DFT results

crystal & space group & system & theory & remark & ¹⁷⁷Hf isotropic hyperfine parameter a_iso [MHz] & b(¹⁷⁷Hf) in A∥ = a + 2b [MHz] \\
\hline
m-HfO₂ & - & Mo_Hf, charge -3, spin 1/2, about C1 symmetry, nucleus: Hf with 7 O at 1.99 to 2.29 Å, 3.89 Å from the atom with the most spin & PBEsol on HSE06 geometries & hardly checked against measurements for such a metal; this charge is never the stable one; the isotropic part lacks core polarization & 7.26 & 0.35 \\
hafnon (HfSiO₄) & - & Vac_Si-Vac_O pair, charge -3, spin 1/2, about Cs symmetry, nucleus: Hf with 7 O at 1.98 to 2.37 Å, 3.64 Å from the atom with the most spin & PBEsol on HSE06 geometries & hardly checked against measurements for such a metal; the orbital term is left out, and may be large; the isotropic part lacks core polarization & 115 & 8.46 \\
ordered Hf₀.₅Zr₀.₅O₂ & Pc & La_Hf, polar orthorhombic phase, Hf and Zr in alternate (001) planes, charge +1, spin 1, about C1 symmetry, nucleus: Hf with 7 O at 2.01 to 2.24 Å, 2.2 Å from the atom with the most spin & r2SCAN on HSE06 geometries & a lower, rearranged state exists; the defect's images may have set the spin's place; the isotropic part lacks core polarization & -10.7 & -0.34 \\
low quartz (SiO₂) & - & Oᵢ-Hf_Si pair, charge -1, spin 1/2, about C1 symmetry, nucleus: Hf with 5 O at 1.94 to 2.05 Å, part of the defect, 2.04 Å from the atom with the most spin & PBEsol on HSE06 geometries & the isotropic part lacks core polarization & -32.1 & 1.11 \\